Calculated properties

PBE run on indium monoantimonide (Cmc21), Ti_{In} center, +3.6% equibiaxial strain parallel to (11-20), Ti doping level 12.5% finished: net spin moment of the cell = 0.969 μB, largest spin moment on one atom = 0.816 μB
PET-OMat-S (machine-learned potential) run on Hg2PBr (R3m), (11-20) surface, 6.5 Å film finished: surface energy = 0.04 J/m²